Formula; Case; Theory; Remark; Hill bulk modulus [GPa]; Hill shear modulus [GPa]
polar orthorhombic (Pca21) HfO2 with Y on 6.25% of the cation sites and W on 3.12% of the cation sites; stress-free, one quasi-random Hf29Y2WO64 cell; LDA; not checked against measurements; 230; 115
polar orthorhombic (Pca21) Hf0.5Zr0.5O2 with Li on 6.25% of the cation sites and compensating vacancies on 4.69% of the O sites; stress-free, one quasi-random Hf15Zr15Li2O61 cell; GGA-PBEsol; "not checked against measurements; the polar phase is strongly distorted"; 185; 80
o-HfO₂ (Pca2_1) anion-codoped with N (1.56% of the anion sites) and H (1.56% of the anion sites); Hf₃₂O₆₂NH supercell, cell shape and volume relaxed to zero stress; LDA; not checked against measurements; 239; 119
ZrO₂ (polar orthorhombic, No. 29) doped with La on 6.25% of cation sites and Cl on 3.12% of anion sites; σ = 0, single SQS configuration, Zr₃₀La₂O₆₂Cl₂; r2SCAN+rVV10; not checked against measurements; 185; 97
vacancy-compensated Ho-doped Pca2₁ ZrO₂, Ho on 18.8% of cation sites and vacancies on 4.69% of O sites; σ = 0, single SQS configuration, Zr₂₆Ho₆O₆₁; HSE; "not checked against measurements; the polar phase is strongly distorted; a more distorted form of the stress-free polar phase is lower"; 189; 81
Pca2₁ HfO₂ with 6.25% La on cation sites and compensating vacancies on 1.56% of O sites, dopants filling adjacent cation planes perpendicular to the b axis in turn; Hf₃₀La₂O₆₃ supercell, cell shape and volume relaxed to zero stress; r²SCAN; not checked against measurements; 198; 104
polar orthorhombic (Pca21) HfO2 with Ba on 3.12% of the cation sites and Mo on 3.12% of the cation sites; stress-free, one quasi-random Hf30BaMoO64 cell; LDA; "not checked against measurements; uncertain, as one strain is very soft"; 215; 108
Al/Mo co-substituted Pca2₁ HfO₂ (Al on 6.25% of cation sites, Mo on 3.12% of cation sites); σ = 0, single SQS configuration, Hf₂₉Al₂MoO₆₄; HSE; "not checked against measurements; uncertain, as one strain is very soft"; 170; 91
tetragonal (P42/nmc) ZrO2 with Al on 12.5% of the cation sites and compensating vacancies on 3.12% of the O sites, with the dopants clustered on neighbouring sites; stress-free, Zr28Al4O62 cell; r2SCAN+rVV10; not checked against measurements; 176; 53
monoclinic ZrO₂ of space group P21/c doped with La at a 3.12% cation-site fraction and H at a 1.56% anion-site fraction; σ = 0, single SQS configuration, Zr₃₁LaO₆₃H; r2SCAN+rVV10; not checked against measurements; 162; 89
non-centrosymmetric orthorhombic Pca21 HfO₂ with Se on 3.12% of the anion positions; Hf₃₂O₆₂Se₂ supercell, cell shape and volume relaxed to zero stress; GGA-PBEsol; not checked against measurements; 207; 94
polar orthorhombic (Pca21) Hf0.5Zr0.5O2 with Na on 6.25% of the cation sites and compensating vacancies on 4.69% of the O sites; stress-free, one quasi-random Hf15Zr15Na2O61 cell; r²SCAN; not checked against measurements; 191; 82
tetragonal (P42/nmc) HfO2 with Ba on 3.12% of the cation sites and W on 3.12% of the cation sites; stress-free, one quasi-random Hf30BaWO64 cell; r2SCAN+rVV10; "not checked against measurements; the tetragonal cell is distorted, and is tetragonal only on average"; 193; 68
Hf₀.₅Zr₀.₅O₂ (polar orthorhombic, No. 29) doped with La on 3.12% of cation sites and H on 1.56% of anion sites; σ = 0, single SQS configuration, Zr₁₆Hf₁₅LaO₆₃H; r2SCAN+rVV10; not checked against measurements; 213; 110
monoclinic Hf₀.₅Zr₀.₅O₂ of space group P21/c doped with Ta at a 12.5% cation-site fraction and N at a 6.25% anion-site fraction; σ = 0, single SQS configuration, Hf₁₄Zr₁₄Ta₄O₆₀N₄; r2SCAN+rVV10; not checked against measurements; 207; 102
Pca2₁ HfO₂:C (3.12% anion-site substitution, 3.12% of O sites vacant for charge compensation); Hf₃₂C₂O₆₀ supercell, cell shape and volume relaxed to zero stress; HSE; not checked against measurements; 219; 110